Calculated properties

| formula | space group | system | method | remark | result |
|---|---|---|---|---|---|
| fluorinated monoclinic HfO2(001), with 7.6 bridging F per nm² | - | surface Hf atom (bonded to 4 O and 2 F, and to O of the adsorbate; 1.0 Å below the adsorbate-free surface's top heavy atom) beside reacted hexafluoroacetylacetone (enol) (split into C5HF6O2 (on Hf) and H (on O)), coverage 0.95 per nm² | PBEsol ΔSCF on r2SCAN+rVV10 geometries | its lab check passed, but had no case like this; one of several forms of this termination; the surface is metastable, as it has a lower form; other products may be lower; less sure for a transition metal in a compound | XPS chemical shift of Hf 4f7/2 from the substrate component 0.09 eV |
| SnSSe(S-Sn-Se)/GaSe in AbbA BaC stacking, SnSSe on top and its atoms listed from the bottom | - | sites lettered from the bottom, anions in capitals, strained to a common lattice | optB86b-vdW | not checked against measurements | electrostatic potential difference (vacuum above minus vacuum below) 184.1 mV; in-plane rigid-layer mode frequency 15.0 cm^-1; out-of-plane rigid-layer mode frequency 28.0 cm^-1 |
| 4H-SiC | - | Al-Sc pair (Al_Si–Sc_Si), 4H polytype, charge -1, spin 1/2, on the hexagonal site of Si and the quasi-cubic site of Si, about Cs symmetry, nucleus: Si with 4 C at 1.83 to 1.88 Å, 1.83 Å from the atom with the most spin, mean of 2 alike | HSE06 | the isotropic part lacks core polarization | isotropic ²⁹Si hyperfine parameter A_iso 29.8 MHz; anisotropic HF interaction constant b for ²⁹Si (defined by A∥ = a + 2b) 0.43 MHz |
| gallium arsenide GaAs | - | O-Te pair (O_As–Te_As), charge +1, spin 1/2, about C1 symmetry, nucleus: O with 3 Ga at 1.97 to 2.02 Å, part of the defect, 3.04 Å from the atom with the most spin | PBEsol on HSE06 geometries | this charge is never the stable one | a_iso(¹⁷O) -156 MHz; anisotropic part b of the ¹⁷O hyperfine interaction (A∥ = a_iso + 2b) -4.83 MHz; ¹⁷O quadrupolar coupling constant CQ 6.30 MHz; atomic spin population (Voronoi partitioning) 0.083 electrons |
| amorphous In-Ga-Zn oxide (In:Ga:Zn = 3:1:2) | - | O atom (bonded to 3 In and 1 Zn; 2.80 Å from the defect) at an O vacancy with one H 2.1 Å away (charge -1; as H on metal; the missing O was bonded to 3 In; the metals nearest to the vacant site are In at 1.8 Å, In at 2.1 Å, In at 2.5 Å, In at 3.7 Å and In at 3.7 Å) | LAK on r2SCAN geometries | such values missed their lab check; a learned potential made the glass; the structure isn't a minimum in HSE06; it may ionize in a larger cell; metals trap two of the electrons, and in HSE06 such forms are almost never as stable as charge +1 | ¹⁷O quadrupolar coupling constant C_Q -1.82 MHz |
| gaseous MoCl5(NiPr2) | - | name: pentachloro(diisopropylamido)molybdenum | ωB97M-V//ωB97X-D3(BJ) | spin-contaminated; the ion is at best metastable | change in cation energy upon geometry optimization from the neutral structure (cation rearranges) -0.66 eV |
| a-GaZnO (Ga:Zn = 1:1) | - | O atom (bonded to 3 Ga; 3.50 Å from the defect) at an O vacancy holding one H (charge -1; as H on metal; the missing O was bonded to 1 Ga and 2 Zn; nearest metals Zn at 1.5 Å, Zn at 2.1 Å, Ga at 2.7 Å, Ga at 2.9 Å and Ga at 3.4 Å) | LAK on r2SCAN geometries | such values missed their lab check; a learned potential made the glass; metals trap two of the electrons | ¹⁷O quadrupolar coupling constant C_Q 4.78 MHz |
| In–N bond cleavage in In(OH)2(H2O)-NHIn(OH)2(H2O) (a cluster model of InN) by OH⁻ in aqueous solution | - | 3 further explicit waters, etchant at 1 mol/L, hydrolysis | ωB97M-V/SMD//B3LYP-D4 | this method missed its lab check; includes the metal's uptake of water; the metal may hold too few waters; forms with a further bridge, which can be much lower, were left out | reactant-complex free energy at 25 °C, referenced to the free reactants -57.3 kJ/mol; TS Gibbs energy relative to the separated reactants at 25 °C (In-N breaks, H transfers) 3.5 kJ/mol; relative Gibbs energy of the post-reaction complex (25 °C, separated reactants as zero) -67.5 kJ/mol |
| ferroelectric Pca2_1 Hf0.5Zr0.5O2(001) film sandwiched between W(110) electrodes under short-circuit conditions | - | 8 cation planes thick, ordered alloy, bcc W strained to fit the film, abrupt single-domain model, polarization counted from cubic fluorite, polarized from bottom to top, with one added O atom between cation planes 4 and 5 from the bottom, one per 79 Å², neutral cell | r2SCAN+rVV10 | not checked against measurements | added-O formation energy with O2 at 0 K as reference, no corrections 1.35 eV; number of electrons donated by the defect to the bottom electrode's own atoms (Bader analysis) -0.03; electron donation from the defect to the top electrode (TE) atoms by Bader partitioning -0.03; Bader charge of the added O -0.73 e |
| Si–O bond cleavage in SiF3-OSiH3 (a cluster model of SiO2) by H3PO4 in aqueous solution | - | 2 further explicit waters, etchant at 1 mol/L, associative path | B3LYP-D4/C-PCM | this method missed its lab check | ΔG at 25 °C from the lower to the upper of the two points defining the ωB97M-V barrier 56.7 kJ/mol |
| indium phosphide InP | - | Cu substituting for In, net spin 1 μB at charge -1 and 0 μB at charge -2 | DD-r2SCAN | - | charge-state transition level (-/2-) referenced to the VBM 0.75 eV; charge-state transition level (-/2-) under the CBM 0.73 eV |
| Si(001)-(2×1):H at −3.0% in-plane strain | - | neutral Bi atom on Si's site, 2.22 nm² cell | r2SCAN+rVV10 | - | change in the cell's outward dipole (with Bi in the second atomic layer, from the slab with Bi in the ninth atomic layer) 0.19 e Å; change in the cell's outward dipole (with Bi in the top atomic layer, without that site's H, from the slab with Bi in the ninth atomic layer) 0.11 e Å |
| GaAl3P4 | P-43m | Ir on Al's site, an ordered alloy | DD-RSH-CAM | - | spectral width of the emission at T = 300 K (e⁻ capture, initial q = +1) 0.25 eV |
| a shorted capacitor of polar (Pca21) HfO2 (001) between Ti-ended TiB2(0001) electrodes | - | 8 cation planes thick, AlB2-type TiB2 strained to fit the film, abrupt single-domain model, polarization counted from cubic fluorite | PBEsol on r2SCAN+rVV10 geometries | not checked against measurements | out-of-plane E-field in the film (negative if depolarizing) -1.9 MV/cm |
| a single Al adatom at a B step (with a triangular microfacet), with Zn in every second site of its edge, of Al(111) | - | - | transition-state theory on r2SCAN+rVV10 | this method missed its lab check on barriers; the adatom is metastable, as it's lower once it enters or rearranges the surface; the added element's arrangement is assumed | jump rate per path parallel to the step at its foot, 25 °C 560000 s⁻¹; jump rate per path parallel to the step at its foot, 100 °C 1.3e+07 s⁻¹; jump rate per path parallel to the step at its foot, 250 °C 4.7e+08 s⁻¹; jump rate per path parallel to the step at its foot, 400 °C 3.5e+09 s⁻¹ |
| B(OH)F-OSi(OH)3 + H2F3⁻ reaction in water (B–O cleavage, borosilicate glass cluster model) | - | 3 further explicit waters, etchant at 1 mol/L, associative path | LC-ωPBE-D3(BJ)/SMD//B3LYP-D4 | this method missed its lab check; no saddle was found, so a constrained structure stands in for it | ΔG‡ of TS2 (B–O scission with 2 H transfers, 25 °C) measured from the separated reactants 24.3 kJ/mol |
| pristine (100) face of TiC | - | ordered monolayer of the phosphonic acid C4H11O3P (R-PO(OH)2 → RPO3H* + ½ H2, R = butyl), 3.06 molecules per nm², 2 per cell | optB88-vdW on rev-vdW-DF2 geometries | this kind of calculation missed its lab check; such changes were mostly too negative; noisy by about 0.05 eV | work function change upon coating -0.12 eV |
| fluorinated wurtzite ZnO(10-10), with 11.9 F per nm² | - | band of the antisymmetric Zn-O stretch of O bonded to four Zn (8 modes per cell), 1.3 nm² cell | r2SCAN+rVV10 | such values missed their lab check in r2SCAN+rVV10 | intensity-weighted band center in the harmonic approximation 519 cm^-1 |
| gaseous GaCl(NEtMe) | - | name: chloro(ethylmethylamido)gallium | binary-encounter-Bethe (BEB) theory on G0W0 levels//ωB97X-D3(BJ) | not checked against measurements | 10 eV total electron ionisation (EI) cross-section 0.364 Å²; 12 eV total electron ionisation (EI) cross-section 1.01 Å²; 15 eV total electron ionisation (EI) cross-section 3.01 Å²; 20 eV total electron ionisation (EI) cross-section 7.05 Å²; 30 eV total electron ionisation (EI) cross-section 12.6 Å²; 50 eV total electron ionisation (EI) cross-section 17.0 Å² |
| SiO2 on the polar faces of 4H-SiC (model 4) | - | C atom (bonded to 3 C at 1.52 to 1.53 Å; 1.0 Å from the defect's centre; 1.2 Å into the 4H-SiC from the interface at the Si face (0001) of 4H-SiC) at a regular C-C bond with added F (charge +1; 0.2 Å into the 4H-SiC from the interface at the Si face (0001) of 4H-SiC) in a stack | HSE06 | one small model of the interface; the passivant doesn't stay bonded at the defect; a bond of the stack has broken; the named bond stays whole, and another breaks | net charge on C from ground-state IAO population analysis 0.26 e |
| SiH3CH3 adsorbed on Ni/Si-terminated NiSi(111) precovered with 0.6 iPr-dad per nm² | - | 1.54 nm² cell, iPr-dad: 1,4-diisopropyl-1,4-diazabutadiene | r2SCAN+rVV10//rev-vdW-DF2 | the same calculation in rev-vdW-DF2 missed its lab check on clean surfaces; an adsorbed state may be short-lived | adsorption energy, with more negative values meaning stronger binding -0.39 eV |
| molybdenum silicide MoSi2 | I4/mmm, #139 | interstitial Be diffusion | r²SCAN | not checked against measurements | migration barrier within the (001) plane 3.13 eV; 3D migration barrier 3.15 eV |
| H elimination from AlH3(N(CH3)3)* on Rh(111) precovered by 11.9 Al/nm², yielding AlH2(N(CH3)3)* + H* | - | 1.01 nm² cell | harmonic transition-state theory on r2SCAN+rVV10//rev-vdW-DF2 | the same calculation in rev-vdW-DF2 missed its lab check on clean surfaces' barriers; the barrier may be too high, as the path starts above the reactants' lowest state; the surface itself rearranges; the layer rearranges into a higher form than its reference, and a lower one may exist; the search may have missed a lower arrangement of the layer; the slab's lower magnetic state isn't used; may be too fast, as any rise to the separated fragments isn't counted | log₁₀ of the forward rate constant kf (s⁻¹) at 200 °C 12.1; log₁₀ of the forward rate constant kf (s⁻¹) at 300 °C 12.3; log₁₀ of the forward rate constant kf (s⁻¹) at 400 °C 12.4; log₁₀ of the surface reaction probability per collision from the gas phase at 300 °C 0.0 |
| adlayer of CH3C on the Al-terminated (110) facet of ZrAl3 in the D0₂₃ structure | - | 1.47 nm² cell | r2SCAN+rVV10//rev-vdW-DF2 | not checked against measurements; the surface itself rearranges | adsorbate formation energy averaged over the layer, 9.5 nm⁻², with chemical potentials set by CH4(g) and H2(g) 2.70 eV |